DFT results

Calculations on a neutral Ir vacancy (site 3 of 4) in ZrTa3Ir4Si4 (space group Pm) (24-atom cell, from the pure elements) with PET-MAD-S 1.6 (machine-learned potential) yield an E_f of 2.87 eV.
Calculations on a neutral Fe vacancy defect (v_Fe) in ZrFeRhGa (space group F-43m) (32-atom host supercell, chemical potentials taken from the elemental phases) with SevenNet-l3i5 (machine-learned potential) yield an E_f of -0.13 eV.
Calculations on a neutral Se vacancy defect (v_Se) (site 3 of 4) in Ta2WSe4Te2 (space group P3m1) (36-atom host supercell, chemical potentials taken from the elemental phases) with BEEF-vdW (remark: doubtful: it includes the strain energy of another functional's geometry) yield an E_f of 2.22 eV.
With PBEsol, we obtain for a neutral O vacancy defect (v_O) in BaCdOPo (space group P6_3mc) (32-atom host supercell, chemical potentials taken from the elemental phases) an E_f of 3.49 eV.
With LDA, we obtain for a neutral Ge antisite on the Sn site (Ge_Sn) in SnGe2C (space group P-6m2) (32-atom host supercell, chemical potentials taken from the elemental phases) (remark: doubtful: it includes the strain energy of another functional's geometry) an E_f of 0.59 eV.
Calculations on a neutral Sn vacancy defect (v_Sn) (next to 1 Ge and 3 Si) in Si3Ge2Sn (space group Pm) (24-atom host supercell, chemical potentials taken from the elemental phases) with HSE06 (remark: doubtful: it includes the strain energy of another functional's geometry) yield an E_f of 1.92 eV.
With PBEsol, we obtain for a neutral Ta antisite on the Nb site (Ta_Nb) (site 1 of 5) in ordered Ta0.5Nb2.5VC2 (space group Pm) (24-atom host supercell, chemical potentials taken from the elemental phases) an E_f of -0.18 eV.
With r2SCAN, we obtain for a neutral Ba vacancy defect (v_Ba) in Ba2SrTi3O9 (space group Cmm2) (30-atom host supercell, chemical potentials taken from the elemental phases) an E_f of 9.78 eV.
With PET-OMAD-S (machine-learned potential), we obtain for a neutral Ge vacancy defect (v_Ge) in Sc4GeC2Bi (space group P-6m2) (32-atom host supercell, chemical potentials taken from the elemental phases) an E_f of 1.62 eV.
With HSE06, we obtain for a neutral Ge vacancy (10-fold site) in HfTi3Ge2Si6 (space group C2) (36-atom cell, from the pure elements) (remark: doubtful: it includes the strain energy of another functional's geometry) an E_f of 2.23 eV.
With PBEsol, we obtain for a neutral Au vacancy defect (v_Au) in Ba2SrAu (space group P4/mmm) (32-atom host supercell, chemical potentials taken from the elemental phases) (remark: doubtful) an E_f of 1.51 eV.
Calculations on a neutral B vacancy defect (v_B) in Fe2CoPtB2 (space group Fmm2) (36-atom host supercell, chemical potentials taken from the elemental phases) with HSE06 (remark: doubtful: it includes the strain energy of another functional's geometry) yield an E_f of -0.12 eV.
Calculations on a neutral H interstitial defect (H_i) in ordered Cs0.5Rb0.5Cd0.5Hg0.5Sb (space group P3m1) (24-atom host supercell, chemical potentials taken from the elemental phases) with TM (remark: doubtful: it includes the strain energy of another functional's geometry) yield an E_f of 0.82 eV.
Calculations on a neutral La vacancy defect (v_La) (12-fold site) in La3Si2N3O4 (space group I-4m2) (60-atom host supercell, chemical potentials taken from the elemental phases) with r2SCAN yield an E_f of 8.48 eV.
With r2SCAN, we obtain for a neutral Ni antisite on the Al site (Ni_Al) (site 1 of 5) in NiAg4Al5 (space group Pm) (40-atom host supercell, chemical potentials taken from the elemental phases) (remark: doubtful: it includes the strain energy of another functional's geometry) an E_f of -0.40 eV.
With HSE06, we obtain for a neutral Se vacancy defect (v_Se) (site 2 of 2) in yttrium(III) selenide (space group C2/m) (supercell size: 30 atoms, chemical potential limit: Se-rich) (remark: doubtful: it includes the strain energy of another functional's geometry) an E_f of 4.75 eV.
Calculations on a neutral Cu-on-Au antisite (site 1 of 7) in Au13Cu3 (space group Amm2) (32-atom cell, Au-rich) with r2SCAN+SOC (remark: doubtful: it includes the strain energy of another functional's geometry) yield an E_f of -0.05 eV.
Calculations on a neutral Ti vacancy defect (v_Ti) in TiCu2Ge (space group P4/mmm) (32-atom host supercell, chemical potentials taken from the elemental phases) with SevenNet-l3i5 (machine-learned potential) yield an E_f of 1.58 eV.
With r2SCAN, we obtain for a neutral Ge vacancy defect (v_Ge) (site 2 of 3) in ordered Sn0.125Ge0.875 (space group R3) (supercell size: 32 atoms, chemical potential limit: Ge-rich) an E_f of 1.29 eV.
Calculations on a neutral Sr antisite on the Pd site (Sr_Pd) (site 1 of 4) in Sr2Pd3AsP2 (space group Immm) (32-atom host supercell, chemical potentials taken from the elemental phases) with PBEsol yield an E_f of 1.13 eV.
With PBEsol, we obtain for a neutral Ru vacancy defect (v_Ru) (site 1 of 2) in Sr2Ru3O8 (space group C2/m) (26-atom host supercell, chemical potentials taken from the elemental phases) (remark: doubtful) an E_f of 2.23 eV.
Calculations on a neutral Ir antisite on the Ni site (Ir_Ni) in IrNiCu2Al4 (space group Cmm2) (32-atom host supercell, chemical potentials taken from the elemental phases) with PET-OMat-S (machine-learned potential) yield an E_f of -1.16 eV.
With HSE06, we obtain for a neutral Ti antisite on the Al site (Ti_Al) in TiNbAl2 (space group P4/mmm) (32-atom host supercell, chemical potentials taken from the elemental phases) (remark: doubtful: it includes the strain energy of another functional's geometry) an E_f of 0.92 eV.
With r2SCAN+SOC, we obtain for a neutral Hf vacancy defect (v_Hf) in YHfGe (space group P4/nmm) (24-atom host supercell, chemical potentials taken from the elemental phases) (remark: doubtful: it includes the strain energy of another functional's geometry) an E_f of 1.83 eV.
Calculations on a neutral H interstitial in Zr7In (space group Fm-3m) (32-atom cell, In-rich) with PBEsol yield an E_f of -0.87 eV.
Calculations on a neutral Ag vacancy defect (v_Ag) in Ni4AgAl5 (space group P4/mmm) (40-atom host supercell, chemical potentials taken from the elemental phases) with r2SCAN yield an E_f of 0.51 eV.
Calculations on a neutral H interstitial defect (H_i) in ordered ZnSe0.75Te0.25 (space group Pmm2) (32-atom host supercell, chemical potentials taken from the elemental phases) with MACE-MPA-0+D3(BJ) (machine-learned potential) yield an E_f of 0.91 eV.
With PET-MAD-S 1.6 (machine-learned potential), we obtain for a neutral Y vacancy defect (v_Y) (next to 2 Sn, 6 Y and 6 Zn) in Y6Zn5Sn (space group Immm) (24-atom host supercell, chemical potentials taken from the elemental phases) an E_f of 2.06 eV.
With optB88-vdW, we obtain for a neutral Si vacancy (next to 1 Ge, 4 Si, 1 Ta and 4 W) in TaWGeSi3 (space group P4mm) (24-atom cell, from the pure elements) (remark: doubtful: it includes the strain energy of another functional's geometry) an E_f of 2.52 eV.
With r2SCAN, we obtain for a neutral Ca interstitial in BaCaGa (space group P4/nmm) (24-atom cell, from the pure elements) an E_f of 0.36 eV.
Calculations on a neutral Ta vacancy defect (v_Ta) in TaRhNi4 (space group F-43m) (24-atom host supercell, chemical potentials taken from the elemental phases) with r2SCAN yield an E_f of 5.05 eV.
With PBEsol, we obtain for a neutral Mo vacancy (site 1 of 3) in Mo2N3 (space group Cm) (30-atom cell, N-rich) an E_f of 5.58 eV.